{"formula": "amorphous Ga-Zn oxide (Ga:Zn = 1:5)", "case": "O atom (bonded to 3 Ga; 2.89 Å from the defect) at an O vacancy holding one H (charge +1; as H on metal; the missing O was bonded to 1 Ga and 3 Zn; nearest metals Ga at 1.8 Å, Zn at 2.1 Å, Zn at 2.6 Å, Zn at 2.8 Å and Ga at 3.2 Å)", "xc": "r2SCAN", "remark": "such values missed their lab check; a learned potential made the glass", "C_Q(¹⁷O) [MHz]": 5.15, "quadrupole asymmetry parameter η": 0.59}
{"formula": "Si diffusion along the coincidence interface of Rh(111) with N-terminated WC-type TaN(0001)", "case": "matched at 16:13 surface cells, rotated by 13.9°, TaN strained by 1.5% and 1.5%", "xc": "r2SCAN", "remark": "this method missed its lab check; an idealized interface", "ΔE for moving the solute from its most stable bulk Rh site to the segregation site (negative = downhill) [eV]": -0.28}
{"formula": "ordered Mg₀.₁₂₅Zn₀.₈₇₅Se", "sg": "F4̄3m", "case": "Fe interstitial (Feᵢ), ordered alloy, chemical potentials referenced to the elemental phases", "xc": "rev-vdW-DF2 with HSE06 band edges", "remark": "a lower state may be missing; not checked against measurements", "formation energy (E_F = E_g/2) [eV]": 2.54, "preferred defect charge q with the electron chemical potential at mid-gap [e]": 1}
{"formula": "4H-SiC", "sg": "P63mc", "case": "Sc on Si's site next to interstitial C, 4H polytype, charge 0, spin 1/2, on the quasi-cubic site of Si, about Cs symmetry, nucleus: Si with 4 C at 1.75 to 1.86 Å, 2.82 Å from the atom with the most spin", "xc": "HSE06", "remark": "the isotropic part lacks core polarization", "Fermi-contact hyperfine coupling a for silicon-29 [MHz]": -83.5, "A_dip(²⁹Si) (A∥ = A_iso + 2A_dip) [MHz]": -12.6}
{"formula": "bare TiC(100)", "case": "ordered monolayer of the amine C4H11N (R-NH2 → RNH2*, R = butyl), 4.29 molecules per nm², 2 per cell", "xc": "rev-vdW-DF2", "remark": "this kind of calculation missed its lab check; such changes were mostly too negative", "work-function modification Δϕ due to the coating [eV]": -2.24}
{"formula": "polar Pca2₁ HfO₂ with cation-site fractions of 9.38% La and 9.38% V", "case": "stress-free, one Hf₂₆La₃V₃O₆₄ SQS, homogeneous ferroelectric reversal along the tetragonal-mediated path", "xc": "LDA", "remark": "not checked against measurements; the polar phase is strongly distorted", "energy difference between the reversed and initial states at fixed dopant positions [meV per formula unit]": 19.0, "½ΔP on switching, c-axis component [μC/cm²]": 41.7}
{"formula": "gaseous SiHCl2Br", "case": "name: bromodichlorosilane", "xc": "G0W0@ωB97X-D3(BJ)//ωB97X-D3(BJ)", "binding energy of occupied level 7 counted down from the HOMO, degenerate levels counted once [eV]": 18.3}
{"formula": "amorphous In-Ga-Zn oxide (In:Ga:Zn = 10:1:1)", "case": "In atom (bonded to 5 O at 2.01 to 2.33 Å), defect-free, quenched sample 6", "xc": "HSE06 on r2SCAN geometries", "remark": "such values missed their lab check, which had only other elements; a learned potential made the glass", "indium-115 quadrupolar coupling C_Q [MHz]": -466}
{"formula": "lateral O diffusion within the coincidence-lattice interface of Ir(111) on N-terminated TiN(111)", "case": "lattices matched 16:13 by surface cells, in-plane rotation 13.9°, TiN lattice strained to fit by 0.8% and 0.8%", "xc": "RPBE", "remark": "the same calculation in r2SCAN missed its lab check; an idealized interface; metastable, as the host can rebuild around the defect; some host atoms leave their sites in the lowest form", "energy difference between interstitial O and the most stable state of O there [eV]": 0.00}
{"formula": "amorphous In-Ga-Zn oxide (In:Ga:Zn = 1:1:2)", "case": "O atom (bonded to 1 In, 1 Ga and 1 Zn; 3.13 Å from the defect) at an O vacancy (charge 0; the missing O was bonded to 1 In and 2 Zn; nearest metals Zn at 1.6 Å, Zn at 1.6 Å, In at 2.1 Å, Zn at 2.8 Å and In at 3.0 Å)", "xc": "r2SCAN", "remark": "such values missed their lab check; a learned potential made the glass", "C_Q(¹⁷O) [MHz]": -5.19, "quadrupole asymmetry parameter η": 0.73}
{"formula": "amorphous gallium zinc oxide with an atomic Ga:Zn ratio of 1:1", "case": "O atom (neighbours Ga at 1.80 Å (which has 4 O), Ga at 1.84 Å (4 O), Zn at 2.30 Å (3 O); 3.47 Å from the defect) at an O vacancy holding one H (charge -1; as H on metal; the missing O was bonded to 1 Ga and 3 Zn; nearest metals Zn at 1.7 Å, Ga at 1.7 Å, Zn at 1.8 Å, Zn at 2.1 Å and Zn at 3.7 Å)", "xc": "HSE06 on r2SCAN geometries", "remark": "such values missed their lab check; a learned potential made the glass; it may ionize in a larger cell; metals trap two of the electrons", "C_Q(¹⁷O) [MHz]": -5.25, "quadrupole asymmetry parameter η": 0.78}
{"formula": "quartz (silicon dioxide)", "sg": "P3₂21", "case": "substitutional S impurity at the O site neighboring a missing O atom (S(O)–v(O)), charge -1, spin 1/2, about C1 symmetry, nucleus: Si with 2 O at 1.66 to 1.69 Å, 1 S at 2.15 Å and 1 Si at 2.37 Å, with the most spin", "xc": "PBEsol on HSE06 geometries", "remark": "a lower, rearranged state exists", "spin-up minus spin-down electron count in the atom's Voronoi cell [electrons]": 0.312}